We ran ωB97M-V//ωB97X-D3(BJ) on the fragmentation of an isolated AlCl2(NC4H8) molecule into AlCl2⁻ and NC4H8 upon electron attachment (ligand: pyrrolidino) (remark: not checked against measurements) and found that its thermochemical threshold at 0 K is 1.58 eV.

We ran a collision-limit estimate on r2SCAN-D4//PBE0-D3(BJ) on the gas-phase reaction AsMe2(vinyl) → AsMe2 + vinyl (remark: not checked against measurements) and found that its log10 of an upper bound on the high-pressure rate constant in s⁻¹ at 200 °C is -12.1, its log10 of an upper bound on the high-pressure rate constant in s⁻¹ at 300 °C is -6.6 and its log10 of an upper bound on the high-pressure rate constant in s⁻¹ at 400 °C is -2.8.

When (Y, Ta) co-doped anatase TiO2 (1 Y_Ti + 1 Ta_Ti in 8 f.u.) (lowest in energy of the arrangements tried, cell shape and volume relaxed, space group P1, parent anatase cell axes with a ≤ b) is calculated with r2SCAN+rVV10 (remark: not checked against measurements; includes local shifts around the defects), the mean polar displacement Δ_Ti along a is 0.004 Å, the polar displacement parallel to b averaged over titanium sites is 0.016 Å and the average c-axis polar displacement of titanium atoms is 0.060 Å.

When Ca5Cu2Cd (I4/mcm) is calculated with r²SCAN, the cell parameter a is 7.883 Å and the lattice parameter c is 14.771 Å.

When an In atom (neighbours O at 2.06, 2.14, 2.24, 2.24 and 2.63 Å; nearest metal Ga at 3.01 Å; 1.98 Å from the defect) with the most spin in its sphere at an O vacancy (charge +1; the missing O was bonded to 1 In, 1 Ga and 1 Zn; nearest metals Ga at 1.7 Å, In at 2.0 Å, Zn at 2.5 Å, Ga at 3.2 Å and Ga at 3.5 Å) in amorphous In-Ga-Zn-O (In:Ga:Zn = 1:4:1) is calculated with r²SCAN (remark: not checked against measurements; a learned potential made the glass; this method's Ga and In couplings were 30 to 70% too small in two measured radicals; the isotropic part lacks core polarization; this form is never the stable one in HSE06), the isotropic hyperfine parameter a for In-115 is 1869 MHz, the ¹¹⁵In hyperfine coupling tensor principal component (smallest in magnitude) is 1795 MHz, the principal value of A(¹¹⁵In) with the second-largest magnitude is 1799 MHz and the largest-magnitude eigenvalue of the In-115 hyperfine matrix is 2013 MHz.

We ran r2SCAN + T-matrix and Boltzmann transport on a cobalt substitutional on magnesium in cubic MgO (Fm-3m) (defects of charge +1 at 1 × 10²⁰ cm⁻³, no scattering by free electrons or holes) (remark: this method missed its lab check on dopants that give free carriers; the defect's scattering is probably a little low) and found that its lattice thermal conductivity κ_L at 300 K including only the force-constant perturbation of the defect is 49.2 W/m-K.

When the product complex of the gas-phase reaction SiCl3(CH2CH2CH3) + Si(OH)(OSiH3)3 → SiCl2(OH)(CH2CH2CH3) + SiCl(OSiH3)3 (singlet; second reactant: a molecular model of a lone silanol; surface modeled: silica) is calculated with ωB97X-D3(BJ), the molar entropy at 298 K and 1 bar referenced to the isolated reactants is -205.2 J/(mol K) and the Hirshfeld group charge Q of the atoms originating from the first reactant is 0.10 e.

When Zn on Si's site next to interstitial Na in diamond cubic Si (Fd-3m) (in its lowest form at each charge) is calculated with HSE, the algebraically smallest eigenvalue of P_ij, the elastic dipole tensor, in the -1 charge state with E_F at the valence-band edge (positive if the crystal expands) is 9.7 eV, the elastic dipole tensor, middle principal component, q = -1, E_F at VBM, positive if the defect expands the lattice is 9.7 eV and the largest elastic dipole eigenvalue at charge -1, Fermi energy at the valence-band maximum (positive if the lattice expands) is 10.3 eV.

When Pd migration by the vacancy mechanism in TiSi2 (Fddd) (on Si's site, paired with a vacancy of Si, axes a < b < c) is calculated with PBEsol on r2SCAN geometries (remark: not checked against measurements; an upper bound; activation energies built on it missed their lab check), the migration barrier within the (001) plane is 1.15 eV, the upper limit on the migration energy for diffusion in all three dimensions is 1.21 eV and the E_saddle,max (solute hops) − E_min (solute–vacancy pair) is 1.00 eV.

We ran DD-PBE0 on r2SCAN+rVV10 geometries on MgO in the rock-salt structure (I4/mmm structure, constrained to the TiN lattice in the (001) film plane) (remark: not checked against measurements; functionals give different space groups) and found that its calculated energy gap is 7.94 eV.

When an Al atom (bonded to 4 O at 1.74 to 1.83 Å; 3.4 Å from the defect's centre; 1.9 Å into the amorphous Al2O3 from the interface at the N face (000-1) of Al0.25Ga0.75N) at an O vacancy (charge +2; 2.9 Å into the amorphous Al2O3 from the interface at the N face (000-1) of Al0.25Ga0.75N) in a stack of Al2O3 on Al0.25Ga0.75N(0001) is calculated with r2SCAN ΔSCF on HSE06 geometries (remark: atoms' shifts narrowly missed their lab check; one small model of the interface; the glass has partly ordered; includes a wider rearrangement of the stack; atoms move off their sites; the frozen core made Al's shifts 12% off in test molecules; includes this model's interface dipole), the Al 2p XPS chemical shift relative to the average binding energy inside defect-free Al0.25Ga0.75N is 2.85 eV.

We ran ωB97M-V//ωB97X-D3(BJ) on the gas-phase dissociation ZrCp(NH2)2 → Zr(NH2)2 + Cp (remark: not checked against measurements; a ground state's spin is unsure; spin-contaminated) and found that its BDE at 0 K is 4.60 eV.

We ran RPBE on a lone Rh adatom on W(110) with 0.5 ML of O preadsorbed at threefold hollows in a (2×1) pattern (remark: the same calculation in r2SCAN+rVV10 missed its lab check on barriers; the adatom is metastable, as it's lower once it enters or rearranges the surface) and found that its ΔE_hop, easy direction is 0.903 eV and its second-lowest directional hopping barrier for surface diffusion is 1.933 eV.

When gaseous AlMe2(CO) (name: carbonyldimethylaluminium) is calculated with ωB97M-V//ωB97X-D3(BJ) (remark: not checked against measurements; spin-contaminated), the adiabatic electron affinity is 0.48 eV.

When nitrogen in an interstitial position in α-Al2O3 is calculated with HSE (remark: a lower state may be missing; this method missed its lab check on levels), the emission FWHM at 300 K for electron capture in charge state 0 is 1.02 eV.

When Si–F bond cleavage in Si(OH)3-F by H3PO4 in aqueous solution (3 additional explicit water molecules, 1 M etchant, associative mechanism) is calculated with B3LYP-D4/C-PCM (remark: this method missed its lab check), the increase in Gibbs energy at 25 °C across the pair of points setting the barrier in ωB97M-V is 56.5 kJ/mol.

We ran r2SCAN+rVV10 on the reaction O-[C5H13O2Si]* + HfCp(NMe2)3 → O-Hf(C5H5)(NMe2)2* + [C5H13O2Si]NMe2* (HfCp(NMe2)3 = (cyclopentadienyl)tris(dimethylamido)hafnium) at a full inhibitor layer of trimethoxy(propyl)silane (bound by Si(nPr)(OMe)3 + H* → SiC5H13O2* + CH4O; 2.5 per nm²), less one molecule per cell, on amorphous HfO2 with 6.7×10¹⁴ OH/cm² (A = 1.19 nm² per cell) (remark: an unconfirmed saddle; one patch of a glass that a learned potential made) and found that its reacting Si···N separation at the transition state is 1.75 Å, its reacting Hf···O separation at the transition state is 2.02 Å, its reacting Si···O separation at the transition state is 2.06 Å and its reacting Hf···N separation at the transition state is 3.68 Å.

We ran scalar-relativistic PBE0 on an isolated pair of neutral Ti and I atoms (lowest electronic state found, head-on collision, by centre-of-mass energy) (remark: not checked against measurements) and found that its r_min(E = 1000 eV) is 0.613 Å and its r_min(E = 3000 eV) is 0.4277 Å.

When the etch step (*O)2SiF2 + H2O(g) → (*O)SiF2(OH) + *OH (H2O breaking the Si-O back bond; once the site has reacted with 1 HF) on SiO2(101) (α-cristobalite) with a surface hydroxyl density of 4.9 nm⁻² in the form of single silanols (surface area of 1.63 nm² per cell) is calculated with ωB97M-V//r2SCAN+rVV10 with a CCSD(T) cluster correction (remark: not checked against measurements), the binding energy of the reactant on the surface before reaction (negative if bound) is -0.65 eV and the energy of reaction, separated reactants to product is -0.11 eV.

We ran RPBE//rev-vdW-DF2 on RuOF adsorbed on the Ru(0001) surface (remark: the same calculation in rev-vdW-DF2 missed its lab check) and found that its adsorption energy (negative values indicate binding) is -3.94 eV and its formation energy relative to Ru(s), HF(g), H2O(g) and H2(g) is 0.77 eV.

We ran DFT-LDA on a rutile cell of 8 TiO2 formula units in which 1 Zn and 1 W occupy Ti sites (minimum-energy configuration among those examined, no residual stress, sp. gr. Cm, rutile parent-cell axes (a ≤ b)) (remark: not checked against measurements; functionals give different space groups; undoped rutile TiO2 comes out much too soft; includes local shifts around the defects) and found that its mean polar displacement Δ_Ti along a is 0.003 Å, its polar displacement parallel to b averaged over titanium sites is 0.003 Å and its average c-axis polar displacement of titanium atoms is 0.056 Å.

We ran PBE0-D3(BJ)//ωB97X-D3(BJ) on the gas-phase dissociative electron attachment e⁻ + InH2(OH) → InH(OH) + H⁻ (remark: not checked against measurements) and found that its thermochemical threshold at 0 K is 2.22 eV.

When cobalt in an interstitial position in tetragonal TiTaN2 (I41/amd) (alloy with ordered site occupancies) is calculated with RPBE on r2SCAN geometries (remark: not checked against measurements), the Co defect formation energy (reference: elemental bulk Co) is 5.35 eV.

We ran PBEsol + Landauer transport on the W/W2N/W sandwich with bcc (110) leads and ~10 Å of melt-quenched W2N (ground state among 3 small samples only, first-named layer at the bottom, close-packed rows parallel across the stack) (remark: the same calculation in r2SCAN missed its lab check on sharp joins of pure metals; a learned potential made the glass; the film has reacted with the leads) and found that its resistance–area product (RA) is 3.78 fΩ m², its average electron reflection coefficient is 77.1 % and its Landauer conductance per unit cross-sectional area is 0.2041 ×10¹⁵ S/m².